{"formula": "Zr₂SSe₃", "case": "2D form", "xc": "DFT (PBE)", "me* [m₀]": 0.88}
{"formula": "PbZnSSe", "sg": "P4/mmm", "xc": "SCAN", "N(E) within ~0.2 eV of EF [states/eV per atom]": 0.183, "average vF [10⁵ m/s]": 7.491}
{"formula": "WMoSe₂Te₂", "sg": "P3m1", "case": "[11̄00] axis strained uniaxially by +1.6%", "xc": "HSE06@PBE", "calculated band gap [eV]": 0.6}
{"formula": "C40 WSi₂", "case": "(112̄0) in-plane biaxial strain of +1%", "xc": "r2SCAN meta-GGA", "strain-induced change in total energy [meV atom⁻¹]": 4.374, "mean in-plane stress (negative in compression) [GPa]": 5.202}
{"formula": "Ga₅As₃Sb₂", "sg": "C2", "xc": "DFT (PBE)", "length of lattice vector a [Å]": 13.24, "b lattice parameter [Å]": 5.940, "cell length c [Å]": 9.368, "theoretical density [g/cm³]": 5.192, "mean nearest-neighbor separation [Å]": 2.534, "lattice angle β of the conventional cell [°]": 134.8}
{"formula": "NaV₂S₄", "sg": "P2/m", "xc": "DFT (PBEsol)", "N(E) within ~0.2 eV of EF [states/eV per atom]": 0.564, "largest on-site spin moment [μ_B]": 0.001}
{"formula": "KBiSn2O6", "sg": "C2/m", "xc": "DFT (PBE)", "mh* (harmonic average over directions) [m₀]": 1.377, "isotropic shear modulus μ (Hill approximation) [GPa]": 31.29, "aggregate Young's modulus Y (VRH) [GPa]": 82.94, "polycrystalline Poisson's ratio ν (Hill average)": 0.325, "longitudinal sound speed in the polycrystalline material [km/s]": 4.827}
{"formula": "TaVO4", "sg": "Cmmm", "xc": "revPBE", "net magnetic moment μ [μ_B/atom]": 0.3}
{"formula": "Sr₂RuNbO₆", "sg": "P4/mmm", "case": "(001) in-plane biaxial strain of +3%", "xc": "DFT (PBE)", "volume per atom [Å^3/atom]": 14}
{"formula": "SnZr₃SSe₇", "sg": "P3m1", "xc": "PET-OMat-S+D3(BJ) (machine-learned potential)", "volume per atom [Å^3/atom]": 24}
{"formula": "WMo₃S₈", "sg": "P6̄m2", "case": "[112̄0] axis strained uniaxially by -1.5%", "xc": "PBE+D3(BJ)", "volume per atom [Å^3/atom]": 17}
{"formula": "WReSe₄", "sg": "P6̄m2", "xc": "optB88-vdW", "K0 [GPa]": 37}
{"formula": "GdMnP", "sg": "P6̄2m", "xc": "PBE+U", "volume per atom [Å^3/atom]": 18}
{"formula": "PtSe", "sg": "P4₂/mmc", "xc": "r2SCAN meta-GGA", "isotropic shear modulus μ (Hill approximation) [GPa]": 25.24, "aggregate Young's modulus Y (VRH) [GPa]": 70.70, "elastic tensor component C11 [GPa]": 172.2, "elastic tensor component C12 [GPa]": 48.56, "elastic tensor component C13 [GPa]": 106.6}
{"formula": "InS", "sg": "I4/mcm", "case": "[001] axis strained uniaxially by +0.75%", "xc": "HSE06@PBE", "calculated band gap [eV]": 0.8, "experiment": "unstrained InS (β, orthorhombic, Pnnm): band gap = 2.07 eV (indirect)"}
{"formula": "Pt₃Cd₃Ga₂", "sg": "Pmm2", "xc": "rev-vdW-DF2", "calculated band gap [eV]": 0.0}